Computed values

| Formula | Space group | Functional | Remark | ΔH_mix from the Fm3̄m end members Pb and Cd [meV per atom] |
|---|---|---|---|---|
| Cd₃Pb | Pm3̄m, no. 221 | r2SCAN | doubtful: the cell and its end members may not have kept one structure | 46.74 |